| formula | symmetry | system | theory | remark | result |
|---|---|---|---|---|---|
| Si2CN4 | Aea2 | Bi_Si, μ_Bi − μ_Bi(elemental) = 0 eV, μ_Si − μ_Si(elemental) = -2.98 eV | r2SCAN with HSE06 band edges + a polaron self-interaction correction | the host itself is unstable; the chemical potentials are unsure; not converged with the cell's size; not checked against measurements | defect formation energy at the valence band maximum (q = 0) 2.91 eV |
| sinoite (Si2ON2) | - | Ag_Si, chemical potentials referenced to the elemental phases | HSE06 | an unsure finite-size correction; not checked against measurements | defect formation energy at the valence band maximum (q = -5) 33.43 eV |